[PBEsol] β-Si3N4(0001) (NH2: 6.0 nm⁻², NH: 6.0 nm⁻²), band of the rock of NH2 bonded to Si (2 modes per cell) at the reacting site after the step N-H* + SiPh(OMe)3 → N-SiPh(OMe)2* + MeOH, 1.5 nm² supercell (remark: not checked against measurements; the product may have lower forms): infrared intensity (per cell, field normal to the surface) = 15 km/mol